| compound | space group | method | B_0 [GPa] |
|---|---|---|---|
| ScZr2Be3Si3 | P-62m | r2SCAN | 130 |
| Pd13Te2 | P-1 | r2SCAN | 159 |
| Nd2Fe2O3Se2 | I4/mmm, no. 139 | r2SCAN | 90 |
| TiMoC2 | R-3m, no. 166 | r2SCAN | 310 |
| Ni5Pd2Cu | P4/mmm | PBEsol | 212 |
| Cu5MgO8 | I-4m2, no. 119 | r²SCAN+U | 175 |
| VMo4N6 | P6322, no. 182 | r2SCAN | 271 |
| Pd3Te2 | P-421m, no. 113 | r2SCAN | 88 |
| Si3PCl | C2/m, no. 12 | r²SCAN+rVV10 | 35 |
| TaV3Ru4 | Im-3m, no. 229 | r2SCAN | 247 |
| Pd6GeSb2 | P-62m, no. 189 | r2SCAN | 141 |
| Cu4Nb3WO12 | R-3, no. 148 | r2SCAN | 231 |
| AgAu6Zn2Al | P4mm, no. 99 | r²SCAN+rVV10 | 145 |
| Ba2Mn3ZnGe4 | P4/nmm, no. 129 | r2SCAN | 58 |
| CaB2O4 | P21/c, no. 14 | r2SCAN | 169 |
| V3W2B4C3 | P-6m2 | r2SCAN | 333 |